Calculated properties

compound  method  Hill-averaged Poisson ratio  longitudinal acoustic velocity (polycrystalline average) [km s⁻¹]  aggregate shear-wave velocity VS [km s⁻¹]  elastic-constant Debye temperature TD [K]
AuCu3-type Sn₃Th  optB86b-vdW  0.307  3.562  1.881  210.2